| Formula | Symmetry | Case | Method | Remark | Result | measured |
|---|---|---|---|---|---|---|
| Ta5Fe | P4/mmm | +2.4% biaxial strain in the (100) plane, other dimensions held | HSEsol | - | net moment 0.13 μB per atom | - |
| RhCo4 | I4/m | - | PBEsol+SOC | - | density of states within about 0.4 eV of the Fermi level 1.318 states/eV per atom; largest spin moment on one atom 1.730 μB; largest orbital moment on one atom, in size 0.080 μB | - |
| Ag3Al2GaS6 | P31m | - | DFT (PBEsol) | - | volume 18.0 Å³ per atom | - |
| Li3SbSe2Te2 | Cmm2 | - | DFT (PBEsol) | - | transverse speed of sound in a polycrystal 1.038 km/s; elastic Debye temperature 106.6 K | - |
| PdCuSb2 | P-3m1 | constrained to the PdAuSb2 lattice | r2SCAN meta-GGA | - | mean distance to the nearest neighbour 2.796 Å; mean distance from the Cu site to its 8 nearest neighbours 2.861 Å | - |
| NaTbO2 | I41/amd | +1% (001) biaxial strain | DFT (PBEsol) | - | lowest optical phonon at the zone centre (negative if imaginary) 88.40 cm⁻¹ | - |
| zinc-blende Si0.5Ge0.5 | - | +0.5% uniaxial deformation along [110] | r2SCAN meta-GGA | - | density 3.914 g/cm³; mean distance to the nearest neighbour 2.401 Å; shortest distance from Si to its first shell of neighbours 2.401 Å; longest distance from Si to its first shell of neighbours 2.405 Å; mean transverse strain -0.093 % | - |
| Rb2TlPO4 | I-42m | - | HSE06 hybrid DFT | - | calculated band gap 4.41 eV | - |
| CdZn4S2Te3 | R3m | - | r2SCAN+D3(BJ) | - | volume 25.6 Å³ per atom | - |
| InGaSe2 | P-1 | - | SevenNet-0 (machine-learned potential) | - | volume 29.2 Å³ per atom | - |
| NbAl | P21/m | - | r2SCAN meta-GGA | - | mean distance from the Nb site to its 12 nearest neighbours 2.893 Å | - |
| NaTlSeS2 | Cc | - | DFT (PBEsol) | - | longitudinal speed of sound in a polycrystal 2.655 km/s; transverse speed of sound in a polycrystal 1.401 km/s; elastic Debye temperature 158.1 K | - |
| Li2HfI6 | R-3 | - | HSE06+D3 | - | lowest optical phonon at the zone centre (negative if imaginary) 46.67 cm⁻¹ | - |
| NiAg3In2 | P2/m | - | r2SCAN+rVV10 | - | density of states within about 0.2 eV of the Fermi level 0.328 states/eV per atom | - |
| VO2 | Fm-3m | - | DFT (PBEsol) | without LO-TO splitting | top optical phonon 565 cm⁻¹ | VO2 (low-temperature phase, P21/c): highest zone-centre phonon = 710 cm⁻¹ (infrared-active, E perpendicular to a_m, infrared spectroscopy) |
| CrIr3 | Pm-3m | - | vdW-DF2 | without LO-TO splitting | top optical phonon 155 cm⁻¹ | - |
| Pb2Sn2TeSSe2 | Pm | - | DFT-LDA | doubtful: the gap is so narrow that the bands may be crossed or inverted | calculated band gap 0.11 eV | - |
| WC-type WN | - | +1.5% [0001]/[1-100] shear strain | DFT (PBEsol) | without LO-TO splitting | top optical phonon 502 cm⁻¹ | - |
| ordered Cs0.5Rb0.5Te | Pmc21 | - | PET-OMAD-S (machine-learned potential) | - | transverse speed of sound in a polycrystal 1.302 km/s; elastic Debye temperature 125.5 K | - |
| YScCSe | P-6m2 | - | HSE06 hybrid DFT | - | lowest optical phonon at the zone centre (negative if imaginary) 81.81 cm⁻¹ | - |
| LaBiSc2O6 | R3 | - | HSE06 hybrid DFT | - | calculated smallest direct gap 4.315 eV | - |
| Cs3Li3As2 | R-3m | - | DD-r2SCANH | - | calculated band gap 2.28 eV | - |
| WMoS3Se | P3m1 | +1.2% uniaxial deformation along [0001] | r2SCAN+D3(BJ) | - | volume 18.7 Å³ per atom | - |
| YAuSe2 | R-3m | - | PET-OMat-S (machine-learned potential) | - | shear modulus (Hill average) 8.16 GPa; Young's modulus (Hill average) 23.09 GPa; elastic constant C11 50.96 GPa; elastic constant C12 24.89 GPa; elastic constant C13 44.37 GPa; elastic constant C33 148.9 GPa | - |
| Sb3Al2AsN2P2 | Cm | constrained to the In3Al2AsN2P2 lattice | r2SCAN meta-GGA | - | density of states within about 0.2 eV of the Fermi level 0.249 states/eV per atom | - |
| Cd3MgSSe3 | Pm | - | r2SCAN meta-GGA | - | mean distance from Cd to its 4 nearest neighbours 2.630 Å | - |
| CoIn4 | Pm-3m | - | PET-OMat-S (machine-learned potential) | - | longitudinal speed of sound in a polycrystal 3.423 km/s; transverse speed of sound in a polycrystal 1.758 km/s; elastic Debye temperature 200.2 K | - |
| RbKNb2O6 | R3m | - | r2SCAN+D3(BJ)-ATM | - | volume 13.2 Å³ per atom | - |
| Mg2SnSiN4 | I-42m | - | DFT (PBEsol) | - | lowest optical phonon at the zone centre (negative if imaginary) 200.7 cm⁻¹; mean electronic relative permittivity 5.438; long-wavelength refractive index (mean over directions) 2.332; birefringence (extraordinary less ordinary index) -0.191 | - |
| Cd2HfZn3 | P4/mmm | - | r2SCAN+SOC | - | density of states within about 0.2 eV of the Fermi level 0.287 states/eV per atom | - |
| Ga3BiSe4Te2 | Cm | - | r2SCAN meta-GGA | doubtful: it includes the strain energy of another functional's geometry | energy of formation -0.43 eV per atom | - |
| BaCaZn2In2 | P-3m1 | - | AM05 | - | energy of formation -0.36 eV per atom | - |